Computed values

1. 3-hexyne adsorbed on TiN(111), with a full layer of O in the places of the next N, molecular adsorption, coverage 0.68 nm⁻²: vdW-DF2 (remark: not checked against measurements; an idealized termination; a bond of the surface opens) electronic adsorption energy ΔE_ads, exothermic negative -1.15 eV
2. CH3F adsorbate on Ir(111): rev-vdW-DF2 (remark: this method missed its lab check) adsorbate binding energy (negative = attractive) -0.23 eV, energy of formation from CH4(g), HF(g) and H2(g) 0.88 eV
3. SnMe4 adsorbed on hydroxylated α-Al2O3(0001), with 15.3 bridging OH per nm², molecular adsorption, coverage 0.73 nm⁻²: rev-vdW-DF2//r2SCAN+rVV10 (remark: not checked against measurements) electronic adsorption energy ΔE_ads, exothermic negative -0.45 eV
4. SiHI3 adsorbed on Si-terminated hexagonal MoSi2(10-11): r2SCAN+rVV10//rev-vdW-DF2 (remark: the same calculation in rev-vdW-DF2 missed its lab check) adsorbate binding energy (negative = attractive) -0.70 eV, energy of formation from HI(g), SiH4(g) and H2(g) -2.81 eV
5. SiCl2 adsorbed at the Si-terminated (011) face of MnP-structured RhSi, with axes b < a < c: r2SCAN+rVV10//rev-vdW-DF2 (remark: the same calculation in rev-vdW-DF2 missed its lab check) adsorbate binding energy (negative = attractive) -3.11 eV, energy of formation from HCl(g), SiH4(g) and H2(g) -3.02 eV
6. O3 adsorbed on amorphous SiO2 with 4.1 Si-CH3 per nm², coverage 0.69 per nm², intact: HSE06-D3//r2SCAN+rVV10 (remark: not checked against measurements; one small patch, and a learned potential made the glass; at best metastable, as a reacted form is lower in r2SCAN+rVV10) electronic adsorption energy ΔE_ads, exothermic negative -0.25 eV
7. adsorbed SiF4 on amorphous HfO2 at an OH coverage of 6.7 groups per nm², molecular adsorption, coverage 0.84 nm⁻²: HSE06-D3//r2SCAN+rVV10 (remark: not checked against measurements; one small patch, and a learned potential made the glass) electronic adsorption energy ΔE_ads, exothermic negative -1.54 eV
8. 1,3-dimethylimidazol-2-ylidene adsorbed on Mo(110), with half a layer of O in threefold hollows (2×1), molecular adsorption, coverage 0.89 nm⁻²: vdW-DF2 (remark: not checked against measurements) electronic adsorption energy ΔE_ads, exothermic negative -1.42 eV
9. adsorbed cyclo[CH(SiH3)CHCHCHCH] on the Si-terminated TaSi2(10-12) surface: rev-vdW-DF2 (remark: this method missed its lab check; an adsorbed state has a lower form, perhaps behind a barrier; some starts fell apart, so it may be short-lived) adsorbate binding energy (negative = attractive) -1.15 eV, energy of formation from SiH4(g), CH4(g) and H2(g) 4.84 eV
10. HF/Cu(100), clean surface, molecular adsorption, coverage 0.99 nm⁻²: r2SCAN+rVV10 (remark: this method missed its lab check) electronic adsorption energy ΔE_ads, exothermic negative -0.25 eV
11. cyclo[CH2CH2CH2CHCH] adsorbed on Si-terminated HfSi(210) (axes b < c < a): r2SCAN+rVV10//rev-vdW-DF2 (remark: the same calculation in rev-vdW-DF2 missed its lab check) adsorbate binding energy (negative = attractive) -1.02 eV, formation energy referenced to gas-phase CH4 and H2 4.41 eV
12. acetylacetone (enol) adsorbed on bare RuO2(110), coverage 0.85 per nm², intact: rev-vdW-DF2 (remark: the same calculation in r2SCAN+rVV10 missed its lab check; at best metastable, as a reacted form is lower in r2SCAN+rVV10) electronic adsorption energy ΔE_ads, exothermic negative -1.73 eV